Compound, Functional, Remark, "Activation energy along the proposed path, from the adsorbed reactant [eV]"
decomposition of surface-bound SiH₂Cl to surface-bound SiH₂ and chlorine adatom on Mo(111), RPBE//rev-vdW-DF2, no saddle was found on the path, 0.00